First-principles data

According to ωB97M-V/SMD//B3LYP-D4, the third transition state in the aqueous cleavage of the Si-N bond of SiCl(OH)2-NHSiH3 (a cluster model of nitride with leftover Cl) by HO2⁻ (keeping its O-O bond) (3 further explicit waters, etchant at 1 mol/L, associative path; at this point: H transfer) has a Wiberg index of the scissile Si–N bond to the leaving group of 0.40, an IAO atomic charge at the Si centre of 1.69 e and a leaving N atom charge (IAO) of -0.93 e.
According to ωB97M-V/SMD//B3LYP-D4, TS3 for NH₃-assisted Si–N hydrolysis of Si(NH₂)(OH)₂-NH₂ (Si3N4 cluster model) in water (3 further explicit waters, etchant at 1 mol/L, associative path; at this point: Si-N breaks) has a Wiberg index of the scissile Si–N bond to the leaving group of 0.12, an IAO atomic charge at the Si centre of 1.86 e and a leaving N atom charge (IAO) of -0.83 e.
According to ωB97M-V/SMD//B3LYP-D4, the second transition state in the aqueous cleavage of the Si-N bond of SiCl(OH)2-NHSiH3 (a cluster model of nitride with leftover Cl) by F⁻ with NH4⁺ (3 further explicit waters, etchant at 1 mol/L, its parts already together, associative path; at this point: H transfer) has a Wiberg index of the scissile Si–N bond to the leaving group of 0.52, an IAO atomic charge at the Si centre of 1.74 e and a leaving N atom charge (IAO) of -1.04 e.
According to ωB97M-V/SMD//B3LYP-D4, the first activated complex in the rupture of the Si–N bond of Si(NHSiH₃)₃–NH₂ (a cluster mimicking silicon nitride) by NH₂O⁻ in aqueous medium (3 further explicit waters, etchant at 1 mol/L, associative path; at this point: Si-O forms and H transfer) has a Wiberg index of the scissile Si–N bond to the leaving group of 0.79, an IAO atomic charge at the Si centre of 1.70 e, a leaving N atom charge (IAO) of -0.99 e and a WBI of the forming Si–O bond of 0.21.
At the ωB97M-V/SMD//B3LYP-D4 level, IM3 of F⁻-mediated Si-N bond scission in the SiF₃-NHCH₃ cluster (SiCN model) in aqueous solution (3 further explicit waters, etchant at 1 mol/L, associative path; at this point: adduct) shows a Wiberg index of the scissile Si–N bond to the leaving group of 0.41, an IAO atomic charge at the Si centre of 1.96 e, a leaving N atom charge (IAO) of -0.61 e and a WBI of the newly formed Si–O bond of 0.57.
According to ωB97M-V/SMD//B3LYP-D4, the third intermediate in the aqueous cleavage of the Si-N bond of Si(OPO(OH)2)(OH)2-NHSiH3 (a cluster model of nitride in phosphoric acid) by HF with H3PO4 (3 further explicit waters, etchant at 1 mol/L, its parts already together, associative path; at this point: adduct) has a Wiberg index of the scissile Si–N bond to the leaving group of 0.43, an IAO atomic charge at the Si centre of 1.91 e, a leaving N atom charge (IAO) of -0.94 e and a WBI of the newly formed Si–F bond of 0.50.
At the ωB97M-V/SMD//B3LYP-D4 level, the second intermediate in the aqueous cleavage of the Si-N bond of Si(OSiH3)(NH2)2-NHSiH3 (a cluster model of silicon oxynitride) by water (helped by NH3) (3 further explicit waters, etchant at 1 mol/L, associative path; at this point: adduct) shows a Wiberg index of the scissile Si–N bond to the leaving group of 0.73, an IAO atomic charge at the Si centre of 1.73 e and a leaving N atom charge (IAO) of -1.17 e.
According to ωB97M-V/SMD//B3LYP-D4, the first intermediate in the aqueous cleavage of the Si-N bond of Si(NHSiH3)F2-NHSiH3 (a cluster model of silicon nitride) by HO2⁻ (keeping its O-O bond) (3 further explicit waters, etchant at 1 mol/L, associative path; at this point: adduct) has a Wiberg index of the scissile Si–N bond to the leaving group of 0.75, an IAO atomic charge at the Si centre of 1.85 e, a leaving N atom charge (IAO) of -1.19 e and a WBI of the newly formed Si–O bond of 0.60.
At the ωB97M-V/SMD//B3LYP-D4 level, the fourth transition state in the aqueous cleavage of the Si-N bond of SiF3-NHSiH3 (a cluster model of silicon nitride) by water (2 further explicit waters, in pure water, associative path; at this point: H transfer) shows a Wiberg index of the scissile Si–N bond to the leaving group of 0.64, an IAO atomic charge at the Si centre of 1.98 e and a leaving N atom charge (IAO) of -1.11 e.
According to ωB97M-V/SMD//B3LYP-D4, the fifth transition state in the aqueous cleavage of the Si-N bond of Si(NH2)F2-NHSiH3 (a cluster model of silicon nitride) by H2F3⁻ (3 further explicit waters, etchant at 1 mol/L, associative path; at this point: Si-N breaks) has a Wiberg index of the scissile Si–N bond to the leaving group of 0.05, an IAO atomic charge at the Si centre of 2.00 e and a leaving N atom charge (IAO) of -1.02 e.
According to ωB97M-V/SMD//B3LYP-D4, the first intermediate of Si-N bond cleavage by HF in the silicon nitride cluster model SiF₃-NHSiH₃ in water (1 further explicit water, etchant at 1 mol/L, associative path; at this point: adduct) has a Wiberg index of the scissile Si–N bond to the leaving group of 0.80, an IAO atomic charge at the Si centre of 2.00 e and a leaving N atom charge (IAO) of -1.20 e.
At the ωB97M-V/SMD//B3LYP-D4 level, the second transition state in the aqueous cleavage of the Si-N bond of SiH(OH)₂-NHSiH₃ (a silicon nitride cluster model) by HF with HCl (3 further explicit waters, etchant at 1 mol/L, its parts already together, associative path; at this point: Si-N breaks) shows a Wiberg index of the scissile Si–N bond to the leaving group of 0.05, an IAO atomic charge at the Si centre of 1.74 e and a leaving N atom charge (IAO) of -1.03 e.